Simulation summary

[r2SCAN meta-GGA] Y5NS4 (I4/mmm): worst-axis resistivity scaling figure of merit ρ0 × λ = 26.4 ×10⁻¹⁶ Ω m²
[r²SCAN+rVV10] KNpGeBr6 (P-31c): spacing between the uppermost valence band and the next one of like spin = 0.00 eV, energy distance to the opposite-spin VBM = 1.34 eV
[r2SCAN meta-GGA] tetragonal CaSc₃Pd₄ (P4/mmm, No. 123) (remark: metallic, and in good metals electrons carry most of the heat): B/G = 2.63, speed of sound (longitudinal) = 4.65 km/s, shear-wave speed cs = 2.33 km/s, average sound speed v_avg = 2.62 km/s, Debye temperature (ΘD) = 293 K, κL,min = 0.73 W/(m K)
[r2SCAN meta-GGA] monoclinic Mg₂Ag₈Au (C2/m, No. 12): ε2 at 0.5 eV excluding the intraband (Drude) term = 112, ε2 at 0.75 eV excluding the intraband (Drude) term = 48, ε2 at 1 eV excluding the intraband (Drude) term = 18, ε2 at 1.25 eV excluding the intraband (Drude) term = 8.7, ε2 at 1.5 eV excluding the intraband (Drude) term = 5.1, ε2 at 2 eV excluding the intraband (Drude) term = 2.7